First-principles data

Formula  Space group  System  Method  Remark  Result
Si–C bond-breaking reaction between H2O and the organosilicate low-k model compound SiF₃-CH₃ in the aqueous phase  -  4 further explicit waters, in pure water, associative path  PBE0-D3(BJ)/SMD//B3LYP-D4  this method missed its lab check  Gibbs energy change ΔG for forming the prereaction complex from the separated reactants at 25 °C 28.8 kJ/mol; Gibbs free energy of the first transition state (Si-O bond formation) relative to the separated reactants at 25 °C 44.4 kJ/mol; free-energy difference at 25 °C (first intermediate, an adduct, minus separated reactants) 34.3 kJ/mol; ΔG‡(TS2, H transfer) measured from the separated reactants at 25 °C 36.8 kJ/mol; free energy of intermediate 2 (an adduct) with respect to the isolated reactants at 25 °C 34.4 kJ/mol; Gibbs energy of the third transition state relative to the separated reactants (Si-C breaks and H transfer, 25 °C) 148.2 kJ/mol
SiHCH₃* → SiCH₃* + H* on the Si-terminated Mo₃Si(110) surface  -  -  rev-vdW-DF2  -  stretched Si-H bond length in the TS geometry (bond breaking) 2.45 Å; modulus of the imaginary harmonic frequency of the transition structure on a rigid slab 402 cm⁻¹; Q_ads^TS (Bader, net) -0.26 e; ZPE correction to E_a,fwd -0.07 eV
the reaction Al(CH3)Br* → Al(CH3)* + Br* on W(110)  -  -  RPBE//rev-vdW-DF2  this method puts whole depositions too far uphill; a bond is so stretched that an adsorbate may be little more than its pieces  reaction energy relative to isolated adsorbed species, without coadsorbate interactions -0.40 eV
alpha-quartz SiO2  P3221  Mg on Si's site next to interstitial H, net spin 0 μB at charge +1 and 1 μB at charge 0, in a metastable form at charge 0  HISS  it has rearranged away from the named sites; a lower electronic state was found; one vibration describes it poorly; from an extrapolated curve; such barriers missed their lab check, and real ones can be far lower  ΔE_b for electron capture, q = +1 (classical, from potential energy curves along the configuration coordinate) 0.10 eV